Simulation summary

At the vdW-DF2 level, ClF3 on an otherwise clean Ru(0001) surface (coverage 0.99 per nm², reacted: split into Cl (on Ru) and 3 × F (on Ru), 3 Cl-F bonds opened) shows a shortest bond from adsorbate Cl to surface Ru of 2.57 Å.
According to r2SCAN+rVV10, Si(nPr)Cl3 adsorbed on bare RuO2(110) (molecular adsorbate, areal density 0.85 nm⁻²) (remark: the slab's magnetism is unchecked; the slab's magnetism is probably much exaggerated; at best metastable, as a reacted form is lower in r2SCAN+rVV10) has a shortest bond from adsorbate Cl to surface Ru of 2.59 Å, a largest Si-Cl bond length change upon adsorption of 0.052 Å, a largest C-H bond length change upon adsorption of 0.014 Å and a largest-magnitude change in C-C bond length on adsorption (signed) of 0.011 Å.